| Compound | Space group | Case | Theory | Remark | Result |
|---|---|---|---|---|---|
| Ru(0001) with one Ru atom 2.1 Å below the surface replaced by H | - | H relaxed to one side of the vacancy, including the energy of vacancy formation | rev-vdW-DF2 | - | height of H above the clean surface's top atoms -1.01 Å; displacement of H from the lattice site 1.04 Å; distance from H to the nearest Ru 1.84 Å; Bader charge of H -0.12 e; largest displacement of a host atom 0.06 Å |
| GaN | - | Si-for-Ga substitution adjacent to the N self-interstitial (Si_{Ga}–N_{i}), minimum-energy configuration at every charge state | DD-r²SCAN | not checked against measurements | lowest principal value of the elastic dipole (positive if it expands the crystal) (charge 0) 3.0 eV; middle principal value of the elastic dipole (positive if it expands the crystal) (charge 0) 7.2 eV; highest principal value of the elastic dipole (positive if it expands the crystal) (charge 0) 15.6 eV |
| Mg-doped polar orthorhombic (Pca2_1) ZrO2 with Mg on 3.12% of cation sites, compensating vacancies on 1.56% and uncompensated vacancies on 1.56% of the O sites | - | cell and ions relaxed to zero stress, single Zr31MgO62 SQS cell | r2SCAN | not checked against measurements | lattice constant a 5.271 Å; lattice constant b 5.067 Å; lattice constant c 5.101 Å |
| Al-substituted GaAs (F-43m, 3.12% Al occupancy on the Ga site, 6.9×10²⁰ cm⁻³) | - | neutral dopants in a periodic supercell, undoped r2SCAN lattice parameters, without SOC | HSE06 on r²SCAN geometries | not checked against measurements | shift of the valence band edge on doping (aligned at the host's cores) -0.015 eV; spectral weight kept by the valence band edge 100 %; share of the valence band edge on Al 0.4 %; shift of the conduction band edge on doping (aligned at the host's cores) 0.026 eV; spectral weight kept by the conduction band edge 98 %; share of the conduction band edge on Al 0.5 % |
| Si3N4 on the polar faces of GaN | - | N atom (bonded to 3 Si at 1.71 to 1.80 Å; 0.0 Å from the defect's centre; 3.2 Å into the amorphous Si3N4 from the interface at the Ga face (0001) of GaN) at an N dangling bond (backed by two Si) (charge -1; 3.2 Å into the amorphous Si3N4 from the interface at the Ga face (0001) of GaN) in a stack | HSE06 | one small model of the interface; the defect has rebonded away from its first site | intrinsic-atomic-orbital (IAO) charge of N (ground state) -1.14 e |
| amorphous InGaZnO4 with 6.9 OH/nm² | - | band of the rock of CH3 bonded to Si (mixed with the antisymmetric Si-C stretch of CH3 bonded to Si; the 3rd highest in wavenumber of 3 such; one mode per cell) at the reacting site before the step O-H* + O-SiMe2(NMe2)* → (O)2SiMe2* + HNMe2 (earlier: SiMe2(NMe2)2 binds at O-H and loses NMe2 as HNMe2), simulation cell of 1.2 nm² | PBEsol | such values missed their lab check in r2SCAN+rVV10; one small patch, and a learned potential made the glass | harmonic wavenumber 666 cm-1 |
| Cl-substituted ZnTe (F-43m, 3.12% Cl occupancy on the Te site, 5.6×10²⁰ cm⁻³) | - | periodically repeated neutral dopants, r2SCAN+rVV10 lattice constants of the pristine host, site symmetry -43m | r2SCAN | not checked against measurements | mean nearest-neighbor distance of Cl 2.618 Å; displacement of Cl from the lattice site 0.00 Å; mean nearest-neighbor distance of the replaced atom in the undoped host 2.633 Å |
| low-cristobalite SiO2 (101) facet terminated by single silanols at 4.9/nm² | - | Br atom (in BBr2; bonded to B; one of 2 alike) of the adsorbed product of the step O-H* + BBr3 → O-BBr2* + HBr, 0.61 nm⁻² coverage | r²SCAN+rVV10 | the product may have lower forms | bond length Br-B 1.91 Å; height above the adsorbate-free surface's top heavy atom 1.5 Å |
| gaseous InBr3(py) | - | name: tribromo(pyridine)indium | binary-encounter-Bethe (BEB) theory on G0W0 levels//ωB97X-D3(BJ) | not checked against measurements | total electron-impact ionization cross section at 100 eV 28.3 Å²; total electron-impact ionization cross section at 200 eV 22.1 Å²; total electron-impact ionization cross section at 500 eV 12.9 Å²; total electron-impact ionization cross section at 1000 eV 7.81 Å² |
| orthorhombic Sb2Se3 | Pnma | interstitial Mo, in the growth that favours it most, with chemical potentials relative to the elements of -1.3 eV for Mo | r²SCAN+rVV10 with HSE06 band edges | a lower state may be missing; not checked against measurements | formation energy with Fermi level at valence band top (charge -1) 4.11 eV; formation energy with Fermi level at valence band top (charge -2) 4.96 eV; formation energy with Fermi level at valence band top (charge -3) 6.14 eV; formation energy with Fermi level at valence band top (charge -4) 7.37 eV; formation energy with Fermi level in mid gap 2.09 eV |
| the reaction Rh(EtCp)(cod)* → Rh(cyclo[C(CHCH3)CHCHCHCH])(cod)* + H* on Rh(211) precovered with 7.9 NH per nm² | - | 1.78 nm² cell, cod: 1,5-cyclooctadiene | harmonic transition-state theory on optB88-vdW//rev-vdW-DF2 | the same calculation in rev-vdW-DF2 missed its lab check on clean surfaces' barriers; may be too fast, as any rise to the separated fragments isn't counted | log10 of the forward rate constant in s⁻¹ (200 °C) 5.0; log10 of the forward rate constant in s⁻¹ (300 °C) 6.3; log10 of the forward rate constant in s⁻¹ (400 °C) 7.2 |
| a single Sn adatom on Cu(110) | - | - | transition-state theory on PBEsol with r²SCAN+rVV10's prefactor | the same calculation in r2SCAN+rVV10 missed its lab check on barriers | rate per path of hopping in the easiest direction (25 °C) 6.2e+07 s⁻¹; rate per path of hopping in the easiest direction (100 °C) 4.8e+08 s⁻¹; rate per path of hopping in the easiest direction (250 °C) 5e+09 s⁻¹; rate per path of hopping in the easiest direction (400 °C) 1.8e+10 s⁻¹ |
| Ti5Si3 | P6_3/mcm, hexagonal | Rh-for-Ti substitution (Rh_{Ti}), most stable of the symmetry-inequivalent sites | r2SCAN | not checked against measurements | solution energy (against bulk Rh and bulk Ti) 0.01 eV |
| GaAs | - | Te-for-As substitution adjacent to an interstitial H atom (Te_{As}–H_{i}), minimum-energy configuration at every charge state | HSE06 | - | change in formation energy at a hydrostatic volume change of -1.5% (charge 0) 103 meV; change in formation energy at a hydrostatic volume change of +1.5% (charge 0) -101 meV; change in formation energy at -2% biaxial strain in the (001) plane in the most favourable orientation (charge 0) 160 meV; change in formation energy at +2% biaxial strain in the (001) plane in the most favourable orientation (charge 0) -153 meV; change in formation energy at -1% strain under uniaxial stress along [110] in the most favourable orientation (charge 0) 36 meV; change in formation energy at +1% strain under uniaxial stress along [110] in the most favourable orientation (charge 0) -41 meV |
| a-In–Ga–Zn–O with cation ratio In:Ga:Zn = 5:1:3 | - | Zn atom (bonded to 5 O at 2.01 to 2.27 Å), no defects, quench #6 | LAK on r²SCAN geometries | such values missed their lab check; a learned potential made the glass | quadrupole coupling C_Q of ⁶⁷Zn 11.4 MHz |
| interstitial H in amorphous SnO2 | - | mean over samples | HSE06 | a learned potential made the glass; not checked against measurements; the RPA puts such levels lower in energy | transition level below conduction band (+1/-1, between each charge's most stable site, counting only the hydride at -1) -1.29 eV |
| 4H-SiC | P63mc | S on C's site next to interstitial N, 4H polytype, charge 0, spin 1/2, on the hexagonal site of C, about C1 symmetry, nucleus: Si with 4 C at 1.88 to 1.89 Å and 1 Si at 2.63 Å, 2.63 Å from the atom with the most spin | r²SCAN on HSE06 geometries | this charge is never the stable one | net spin on the atom (in its Voronoi cell) 0.058 electrons |
| Ni2Si | Pnma | In on Si's site | r2SCAN | - | Bader charge of In 0.52 e; magnetic moment of In 0 μB; relaxation volume 9.3 Å³; shortest In-Ni distance 2.45 Å; shortest In-Si distance 3.09 Å |
| interstitial O near the interface of SiO2 on the polar faces of GaN | - | 0.1 Å into the GaN from interface 1, the Ga face, (0001), of GaN against SiO2, bonded to 2 Si at charge 0, bonded to 2 Ga at charge -2 | HISS | one site in one model; the defect moves or rebonds away from this site; the same calculation in HSE06 missed its lab check | transition level above valence band of GaN (0/-1) 2.61 eV |
| CH3CHCH2(ads) on the mixed Sc–Si termination of ScSi(010) (unit cell edges c < a < b) | - | - | optB88-vdW//rev-vdW-DF2 | the same calculation in rev-vdW-DF2 missed its lab check | adsorption energy (negative if bound) -0.87 eV; formation energy (against CH4(g) and H2(g)) 1.93 eV |
| pristine iridium (111) substrate | - | C atom (in C2H5; bonded to 2 H and C, and to Ir of the surface; one of 2 alike) of reacted GaEt3 (split into C2H5Ga (on Ir) and 2 × C2H5 (on Ir)), 0.98 nm⁻² coverage | r²SCAN ΔSCF on r²SCAN+rVV10 geometries | not checked against measurements; other products may be lower | core-level C 1s binding-energy shift (relative to C bonded to 2 H, C and Ga in gaseous GaEt3, after adding the adsorbate-free surface's work function) -0.96 eV; initial-state part of the C 1s shift (relative to C bonded to 2 H, C and Ga in gaseous GaEt3, after adding the adsorbate-free surface's work function) 1.70 eV; final-state (screening) part of the C 1s shift (relative to C bonded to 2 H, C and Ga in gaseous GaEt3, after adding the adsorbate-free surface's work function) -2.66 eV |
| the gas-phase protolysis MoBr4 + HCl → MoBr3Cl + HBr | - | - | transition-state theory with Eckart tunneling on ωB97M-V//ωB97X-D3(BJ) | this method missed its lab check on rates; part of the path wasn't followed, so the barrier may be higher | log10 of the rate constant in cm³ molecule⁻¹ s⁻¹ (100 °C, high-pressure limit) -21.1; log10 of the rate constant in cm³ molecule⁻¹ s⁻¹ (200 °C, high-pressure limit) -19.2; log10 of the rate constant in cm³ molecule⁻¹ s⁻¹ (300 °C, high-pressure limit) -17.9; log10 of the rate constant in cm³ molecule⁻¹ s⁻¹ (400 °C, high-pressure limit) -17.0 |
| a-In–Ga–Zn–O with cation ratio In:Ga:Zn = 2:1:2 | - | Zn atom (bonded to 4 O at 1.94 to 2.09 Å), no defects, quench #5 | r²SCAN with semicore states | such values missed their lab check; a learned potential made the glass | quadrupole coupling C_Q of ⁶⁷Zn 19.6 MHz |
| CaTiO3 in the perovskite structure with 4 Na and 4 Ta substituting for Ca and Ti, respectively, per 8 f.u. | - | single SQS, relaxed to zero stress | PBEsol | not checked against measurements; the perovskite cell's tilts and polarity may come from its cation order | energy relative to 0.5 perovskite CaTiO3 + 0.5 perovskite NaTaO3 56.1 meV per formula unit |
| In-Zn-O in the amorphous phase (In:Zn at. ratio 1:3) | - | Zn atom (with a share of the trapped electrons; neighbours O at 1.96, 2.06 and 2.08 Å; nearest metal Zn at 2.62 Å; 1.84 Å from the defect) at an O vacancy holding one H (charge -1; as H on metal; the missing O was bonded to 1 In and 3 Zn; nearest metals In at 1.5 Å, Zn at 1.8 Å, Zn at 1.9 Å, Zn at 2.2 Å and In at 3.3 Å) | HSE06 ΔSCF on r²SCAN geometries | not checked against measurements; a learned potential made the glass; it may ionize in a larger cell; metals trap two of the electrons, and in HSE06 such forms are almost never as stable as charge +1; without the cell's charged background, about 0.2 eV higher per unit of positive charge | core-level Zn 2p binding-energy shift (relative to its element's mean in the defect-free film) 0.12 eV |
| AlN | - | Sc-for-Al substitution adjacent to an Al vacancy defect (Sc_{Al}–v_{Al}), charge 0, spin 3/2, about Cs symmetry, nucleus: Al with 4 N at 1.88 to 1.89 Å, 1.89 Å from the atom with the most spin, mean of 2 alike | DD-PBE0 on HSE06 geometries | the isotropic part lacks core polarization | isotropic ²⁷Al hyperfine coupling a -7.54 MHz; axial ²⁷Al hyperfine coupling b (A∥ = a + 2b) 0.49 MHz |
| SiF4 on clean monoclinic HfO2(001) | - | coverage 0.95 per nm², reacted: split into SiF3 (on Hf and O) and F (on Hf), 1 Si-F bond opened | HSE06-D3//r²SCAN+rVV10 | not checked against measurements; the surface is metastable, as it has a lower form; other products may be lower | reactive adsorption energy from the gas (negative if exothermic) -3.21 eV |
| AlCo | Pm-3m, cubic | equitriaxial tensile stress state | RPBE | not checked against measurements | ideal hydrostatic tensile strength (first peak of the true stress) 28.2 GPa; engineering mean linear strain at the peak stress 16 % |
| post-reaction complex of the ligand exchange Zr(CH3)F3 + Al(CH3)3 → Zr(CH3)2F2 + Al(CH3)2F in the gas phase | - | 2S+1 = 1 | r²SCAN-D4//ωB97X-D3(BJ) | not checked against measurements | enthalpy at 298 K relative to the separated reactants -123.2 kJ/mol |
| SrTiO3 in the perovskite structure with 2 Bi and 2 Sc substituting for Sr and Ti, respectively, per 8 f.u. | - | unstressed Cc phase, one quasi-random configuration, a ≤ b ≤ c in the pseudocubic frame | LDA | not checked against measurements | lattice constant a 3.866 Å; lattice constant b 3.917 Å; lattice constant c 3.917 Å; volume per formula unit 59.31 Å³; mean bond angle at the anions that join octahedra 161.8 degrees; largest deviation of a cell angle from 90° 0.2 degrees |
| BN | F-43m | O on N's site next to Si on B's site, charge +1, spin 1/2, about Cs symmetry, nucleus: O with 2 B at 1.51 Å and 1 Si at 1.66 Å, part of the defect, 2.09 Å from the atom with the most spin | HSE06 | this charge is never the stable one | net p spin on the atom (in its PAW sphere) 0.072 electrons |
| Si-on-Al substitutional defect near the amorphous Al2O3/amorphous SiO2 heterointerface | - | 4.9 Å into the amorphous Al2O3 from interface 2, at a site bonded to 5 O, Fermi level at the VBM of amorphous Al2O3, against Si and fcc Al | HSE06 | one site in one model; a hybrid's energy for a metal is a doubtful reference; not checked against measurements | formation energy (charge +3) -2.13 eV; formation energy (charge +2) -1.70 eV |